When Si3Ge (P-4m2) with Ga on 1.56% of the Ge sites (1.9×10²⁰ cm⁻³) (ordered alloy, periodic array of neutral dopants, at the undoped r2SCAN lattice, no spin-orbit coupling) is calculated with TASK on r²SCAN geometries (remark: the same calculation in HSE06 missed its lab check), the calculated change in the band gap (undoped host with as many holes in jellium) is 0.004 eV, the optical effective mass (undoped host with as many holes in jellium) is 0.287 m_e and the unscreened plasma energy (undoped host with as many holes in jellium) is 0.952 eV.
We ran LAK on r²SCAN geometries on MgZnO2 (Pmc21) with Hf on 6.25% of the Mg sites (1.3×10²¹ cm⁻³) (ordered alloy, periodic array of neutral dopants, at the undoped r2SCAN lattice, no spin-orbit coupling) (remark: the same calculation in HSE06 missed its lab check) and found that its calculated change in the band gap (undoped host with as many electrons in jellium) is -0.028 eV, its rise of the absorption edge (undoped host with as many electrons in jellium) is 1.556 eV, its optical effective mass (undoped host with as many electrons in jellium) is 0.595 m_e and its unscreened plasma energy (undoped host with as many electrons in jellium) is 2.48 eV.
We ran r2SCAN on BAs (F-43m) with 6.25% of the B atoms replaced by Zn (2.3×10²¹ cm⁻³) (periodic dopants in the neutral charge state, lattice vectors of the r2SCAN-relaxed undoped host, spin-orbit effects omitted) (remark: the same calculation in HSE06 missed its lab check) and found that its calculated change in the band gap (undoped host with as many holes in jellium) is 0.038 eV, its optical effective mass (undoped host with as many holes in jellium) is 0.381 m_e and its unscreened plasma energy (undoped host with as many holes in jellium) is 2.87 eV.
We ran r²SCAN on r²SCAN+rVV10 geometries on 2H-MoSe2 (P63/mmc) with I on 2.08% of the Se sites (6.7×10²⁰ cm⁻³) (bulk layered crystal, periodic array of neutral dopants, at the undoped r2SCAN+rVV10 lattice, no spin-orbit coupling) (remark: the same calculation in HSE06 missed its lab check) and found that its calculated change in the band gap (undoped host with as many electrons in jellium) is -0.002 eV.
We ran LAK on r²SCAN geometries on Zn-substituted GaSb (F-43m, 1.56% Zn occupancy on the Ga site, 2.7×10²⁰ cm⁻³) (neutral dopant repeated periodically, cell clamped at the dopant-free r2SCAN+rVV10 lattice, SO coupling ignored) (remark: the same calculation in HSE06 missed its lab check) and found that its calculated change in the band gap (undoped host with as many holes in jellium) is -0.003 eV, its rise of the absorption edge (undoped host with as many holes in jellium) is 0.317 eV, its optical effective mass (undoped host with as many holes in jellium) is 0.311 m_e and its unscreened plasma energy (undoped host with as many holes in jellium) is 1.10 eV.
We ran HSE06 on r²SCAN geometries on tellurium-doped P6₃mc InN with 2.78% substitution on the nitrogen sublattice (8.9×10²⁰ dopant atoms/cm³) (periodic dopants in the neutral charge state, lattice vectors of the r2SCAN-relaxed undoped host, spin-orbit effects omitted) (remark: this method missed its lab check) and found that its calculated change in the band gap (undoped host with as many electrons in jellium) is -0.088 eV, its rise of the absorption edge (undoped host with as many electrons in jellium) is 1.678 eV, its optical effective mass (undoped host with as many electrons in jellium) is 0.381 m_e and its unscreened plasma energy (undoped host with as many electrons in jellium) is 1.80 eV.
When Zr-doped GaN (P63mc, 2.78% of Ga sites substituted, 1.2×10²¹ cm⁻³) (periodic dopants in the neutral charge state, lattice vectors of the r2SCAN-relaxed undoped host, spin-orbit effects omitted) is calculated with r2SCAN (remark: the same calculation in HSE06 missed its lab check), the calculated change in the band gap (undoped host with as many electrons in jellium) is -0.023 eV, the rise of the absorption edge (undoped host with as many electrons in jellium) is 1.509 eV, the optical effective mass (undoped host with as many electrons in jellium) is 0.462 m_e and the unscreened plasma energy (undoped host with as many electrons in jellium) is 1.91 eV.
We ran r2SCAN on Sn-substituted InSb (F-43m, 6.25% Sn occupancy on the In site, 9.0×10²⁰ cm⁻³) (neutral dopant repeated periodically, cell clamped at the dopant-free r2SCAN+rVV10 lattice, SO coupling ignored) (remark: the same calculation in HSE06 missed its lab check) and found that its calculated change in the band gap (undoped host with as many electrons in jellium) is -0.004 eV.
When Be-doped InAlP2 (P-4m2, 3.12% of In sites substituted, 3.4×10²⁰ cm⁻³) (ordered alloy, periodic dopants in charge state q = 0, undoped lattice parameters from r2SCAN, w/o SOC) is calculated with TASK on r²SCAN geometries (remark: the same calculation in HSE06 missed its lab check; the band edge that is followed isn't the host's outermost in this method), the calculated change in the band gap (undoped host with as many holes in jellium) is 0.016 eV.
When AlP (F-43m) with Te on 1.56% of the P sites (3.8×10²⁰ cm⁻³) (periodic array of neutral dopants, at the undoped r2SCAN lattice, no spin-orbit coupling) is calculated with TASK on r²SCAN geometries (remark: the same calculation in HSE06 missed its lab check), the calculated change in the band gap (undoped host with as many electrons in jellium) is -0.026 eV, the optical effective mass (undoped host with as many electrons in jellium) is 0.371 m_e and the unscreened plasma energy (undoped host with as many electrons in jellium) is 1.19 eV.
When ZnSe (F-43m) with 6.25% of the Se atoms replaced by N (1.4×10²¹ cm⁻³) (periodic dopants in the neutral charge state, lattice vectors of the r2SCAN-relaxed undoped host, spin-orbit effects omitted) is calculated with TASK on r²SCAN geometries (remark: the same calculation in HSE06 missed its lab check), the calculated change in the band gap (undoped host with as many holes in jellium) is 0.046 eV, the rise of the absorption edge (undoped host with as many holes in jellium) is 0.470 eV, the optical effective mass (undoped host with as many holes in jellium) is 0.723 m_e and the unscreened plasma energy (undoped host with as many holes in jellium) is 1.62 eV.
When Be-doped GaAlAs2 (P-4m2, 6.25% of Al sites substituted, 6.8×10²⁰ cm⁻³) (ordered alloy, periodic dopants in charge state q = 0, undoped lattice parameters from r2SCAN, w/o SOC) is calculated with LAK on r²SCAN geometries (remark: the same calculation in HSE06 missed its lab check), the calculated change in the band gap (undoped host with as many holes in jellium) is 0.009 eV, the rise of the absorption edge (undoped host with as many holes in jellium) is 0.226 eV, the optical effective mass (undoped host with as many holes in jellium) is 0.500 m_e and the unscreened plasma energy (undoped host with as many holes in jellium) is 1.37 eV.
When N-substituted CdTe (F-43m, 1.56% N occupancy on the Te site, 2.3×10²⁰ cm⁻³) (neutral dopant repeated periodically, cell clamped at the dopant-free r2SCAN+rVV10 lattice, SO coupling ignored) is calculated with LAK on r²SCAN geometries (remark: the same calculation in HSE06 missed its lab check), the calculated change in the band gap (undoped host with as many holes in jellium) is 0.003 eV, the rise of the absorption edge (undoped host with as many holes in jellium) is 0.167 eV, the optical effective mass (undoped host with as many holes in jellium) is 0.605 m_e and the unscreened plasma energy (undoped host with as many holes in jellium) is 0.717 eV.
We ran LAK on r²SCAN geometries on Sn-substituted InSb (F-43m, 1.56% Sn occupancy on the In site, 2.3×10²⁰ cm⁻³) (neutral dopant repeated periodically, cell clamped at the dopant-free r2SCAN+rVV10 lattice, SO coupling ignored) (remark: the same calculation in HSE06 missed its lab check) and found that its calculated change in the band gap (undoped host with as many electrons in jellium) is -0.003 eV.
When diamond (Fd-3m) with Sb_C defects at a concentration of 2.8×10²¹ cm⁻³ (site fraction 1.56%) (periodic dopants in the neutral charge state, lattice vectors of the r2SCAN-relaxed undoped host, spin-orbit effects omitted) is calculated with r2SCAN (remark: the same calculation in HSE06 missed its lab check), the calculated change in the band gap (undoped host with as many electrons in jellium) is -0.014 eV, the optical effective mass (undoped host with as many electrons in jellium) is 0.430 m_e and the unscreened plasma energy (undoped host with as many electrons in jellium) is 2.98 eV.
When cubic SrTiO3 (Pm-3m) with La/(La+Sr) = 12.5% (2.1×10²¹ cm⁻³) (periodic dopants in the neutral charge state, lattice vectors of the r2SCAN-relaxed undoped host, spin-orbit effects omitted) is calculated with r2SCAN (remark: the same calculation in HSE06 missed its lab check; forms that distort the whole host were lower), the calculated change in the band gap (undoped host with as many electrons in jellium) is 0.177 eV, the optical effective mass (undoped host with as many electrons in jellium) is 0.790 m_e and the unscreened plasma energy (undoped host with as many electrons in jellium) is 1.91 eV.
We ran r2SCAN on ZnTe (F-43m) with P on 3.12% of the Te sites (5.6×10²⁰ cm⁻³) (periodic array of neutral dopants, at the undoped r2SCAN+rVV10 lattice, no spin-orbit coupling) (remark: the same calculation in HSE06 missed its lab check) and found that its calculated change in the band gap (undoped host with as many holes in jellium) is 0.010 eV, its rise of the absorption edge (undoped host with as many holes in jellium) is 0.300 eV, its optical effective mass (undoped host with as many holes in jellium) is 0.525 m_e and its unscreened plasma energy (undoped host with as many holes in jellium) is 1.21 eV.
When MgZnO2 (Pmc21) with Sb on 3.12% of the Mg sites (6.6×10²⁰ cm⁻³) (ordered alloy, periodic array of neutral dopants, at the undoped r2SCAN lattice, no spin-orbit coupling) is calculated with TASK on r²SCAN geometries (remark: the same calculation in HSE06 missed its lab check), the calculated change in the band gap (undoped host with as many electrons in jellium) is -0.048 eV, the rise of the absorption edge (undoped host with as many electrons in jellium) is 0.652 eV, the optical effective mass (undoped host with as many electrons in jellium) is 0.456 m_e and the unscreened plasma energy (undoped host with as many electrons in jellium) is 1.41 eV.
We ran TASK on r²SCAN geometries on Cl_S-doped cubic ZnS (F-43m) at 1.56% S-site occupancy (4.0×10^20 cm^-3) (periodic dopants in the neutral charge state, lattice vectors of the r2SCAN-relaxed undoped host, spin-orbit effects omitted) (remark: the same calculation in HSE06 missed its lab check) and found that its calculated change in the band gap (undoped host with as many electrons in jellium) is -0.028 eV, its rise of the absorption edge (undoped host with as many electrons in jellium) is 0.679 eV, its optical effective mass (undoped host with as many electrons in jellium) is 0.397 m_e and its unscreened plasma energy (undoped host with as many electrons in jellium) is 1.18 eV.
When phosphorus-doped R3m InGaZnO4 with a dopant concentration of 1.4×10²¹ cm⁻³ (11.1% of the gallium sites) (crystalline, Ga and Zn in distinct layers, ordered neutral dopants, lattice constants fixed at pristine r2SCAN values, dopant site symmetry m, SOC neglected) is calculated with TASK on r²SCAN geometries (remark: the same calculation in HSE06 missed its lab check; another form is close in energy, and other methods may prefer it), the calculated change in the band gap (undoped host with as many electrons in jellium) is -0.064 eV, the rise of the absorption edge (undoped host with as many electrons in jellium) is 1.755 eV, the optical effective mass (undoped host with as many electrons in jellium) is 0.624 m_e and the unscreened plasma energy (undoped host with as many electrons in jellium) is 2.45 eV.
We ran TASK on r²SCAN geometries on R3m-structured InGaZnO4 with 4.9×10²⁰ Nb atoms per cubic centimeter in place of 4% of its Ga atoms (crystalline, Ga and Zn in distinct layers, ordered neutral dopants, lattice constants fixed at pristine r2SCAN values, dopant site symmetry m, SOC neglected) (remark: the same calculation in HSE06 missed its lab check) and found that its calculated change in the band gap (undoped host with as many electrons in jellium) is -0.027 eV, its rise of the absorption edge (undoped host with as many electrons in jellium) is 1.041 eV, its optical effective mass (undoped host with as many electrons in jellium) is 0.417 m_e and its unscreened plasma energy (undoped host with as many electrons in jellium) is 1.80 eV.
We ran r2SCAN on MgZnO2 (Pmc21) with Zr on 6.25% of the Mg sites (1.3×10²¹ cm⁻³) (ordered alloy, periodic array of neutral dopants, at the undoped r2SCAN lattice, no spin-orbit coupling) (remark: the same calculation in HSE06 missed its lab check) and found that its calculated change in the band gap (undoped host with as many electrons in jellium) is -0.061 eV, its rise of the absorption edge (undoped host with as many electrons in jellium) is 1.540 eV, its optical effective mass (undoped host with as many electrons in jellium) is 0.599 m_e and its unscreened plasma energy (undoped host with as many electrons in jellium) is 2.47 eV.
When F-substituted Zn2SnO4 (P4122) (1.56% O-site substitution, [F] = 7.7×10²⁰ cm⁻³) (periodic dopant array (neutral), site among 3 Zn and 1 Sn, lattice not relaxed for doping (undoped r2SCAN), site symmetry 1, without SOC) is calculated with LAK on r²SCAN geometries (remark: the same calculation in HSE06 missed its lab check; another form is close in energy, and other methods may prefer it), the calculated change in the band gap (undoped host with as many electrons in jellium) is -0.004 eV, the rise of the absorption edge (undoped host with as many electrons in jellium) is 0.940 eV, the optical effective mass (undoped host with as many electrons in jellium) is 0.399 m_e and the unscreened plasma energy (undoped host with as many electrons in jellium) is 1.63 eV.
We ran TASK on r²SCAN geometries on Cl_S-doped cubic ZnS (F-43m) at 3.12% S-site occupancy (8.0×10^20 cm^-3) (periodic dopants in the neutral charge state, lattice vectors of the r2SCAN-relaxed undoped host, spin-orbit effects omitted) (remark: the same calculation in HSE06 missed its lab check) and found that its calculated change in the band gap (undoped host with as many electrons in jellium) is -0.052 eV.